{"compound": "LaGa2Al4", "space_group": "No. 65", "method": "DFT-r2SCAN", "interband part of Im ε(ω) at a photon energy of 3 eV": 18, "interband part of Im ε(ω) at a photon energy of 5 eV": 4.8}